Simulation summary

r2SCAN+rVV10 predicts that ZnSe (zinc selenide) (space group Pnnm, orthorhombic) has a magnetic moment of 0.00 μB/atom. r2SCAN gives CoNi7 (space group Fm-3m, cubic) a magnetic moment of 0.86 μB/atom. r2SCAN+rVV10 predicts that K4PdPtAs4 (space group C2/m, monoclinic) has a magnetic moment of 0.00 μB/atom. r2SCAN gives Ba2Sc2O5 (space group Cmmm) a magnetic moment of 0.00 μB/atom. HSE06 gives Sr2WO4(O2) (space group P2_1/c, monoclinic) a magnetic moment of 0.00 μB/atom. r2SCAN predicts that Zr4Mn3Fe3Co2 (space group P-6m2, hexagonal) has a magnetic moment of 1.29 μB/atom. r2SCAN+rVV10 predicts that Al16O23 (space group P1, triclinic) has a magnetic moment of 0.00 μB/atom. r2SCAN predicts that CuTiSe2 (space group R3m, rhombohedral) (remark: the magnetic order is undecided) has a magnetic moment of 0.25 μB/atom. r2SCAN+rVV10 predicts that Bi6Zn2Te4Se2S5 (space group P-3m1, trigonal) has a magnetic moment of 0.00 μB/atom. r2SCAN+U+rVV10 predicts that Cs2Cu3O4 (space group C2/m) (remark: the magnetic order is undecided) has a magnetic moment of 0.11 μB/atom. r2SCAN predicts that W3Ni4Pt2 (space group C2/m, monoclinic) has a magnetic moment of 0.00 μB/atom. r2SCAN predicts that HfZrAu2 (space group P4mm, tetragonal) has a magnetic moment of 0.00 μB/atom. r2SCAN+rVV10 predicts that Pb2AcIClF5 (space group C2) has a magnetic moment of 0.00 μB/atom. r2SCAN predicts that Lu3CuGeS7 (space group P6_3, hexagonal) has a magnetic moment of 0.00 μB/atom. r2SCAN predicts that Mg2Pd9Be7 (space group Cmmm, orthorhombic) has a magnetic moment of 0.00 μB/atom. r2SCAN gives CsMgVO4 (space group Pnma, orthorhombic) a magnetic moment of 0.00 μB/atom.